According to r2SCAN, FeCdC2O6 (space group R-3) (spin-restricted) (remark: doubtful: the cells may be in different spin or electronic states, so their differences needn't come from the stated change) has an energy relative to the ferromagnetic start of 901.7 meV per Fe atom. According to LDA, FeS6F2 (space group P-1) (AFM, alternating (001) planes) (remark: doubtful: it includes the strain energy of another functional's geometry) has an energy relative to the ferromagnetic start of -0.33 meV per Fe atom. According to r2SCAN-L, Fe2Si (space group P4/mmm) (spin-restricted) (remark: doubtful: it includes the strain energy of another functional's geometry) has an energy relative to the ferromagnetic start of 240.3 meV per Fe atom. According to r2SCAN, FeNb4Ta3 (space group P4/mmm) (AFM, alternating (001) planes) (remark: doubtful: it includes the strain energy of another functional's geometry) has an energy relative to the ferromagnetic start of -21.43 meV per Fe atom. According to r2SCAN, FeCaSrRaS6 (space group F-43m) (AFM, alternating (111) planes) (remark: doubtful: it includes the strain energy of another functional's geometry) has an energy relative to the ferromagnetic start of 5.11 meV per Fe atom. At the r2SCAN level, FePtF6 (space group P-31c) (no spin) shows an energy relative to the ferromagnetic start of 1675 meV per Fe atom. According to r2SCAN, Fe4N3 (space group I4/mmm) (spin-restricted) (remark: doubtful: it includes the strain energy of another functional's geometry) has an energy relative to the ferromagnetic start of 548.4 meV per Fe atom. At the WC level, AuFe (space group R-3m) (spin-restricted) (remark: doubtful: it includes the strain energy of another functional's geometry) shows an energy relative to the ferromagnetic start of 689.0 meV per Fe atom.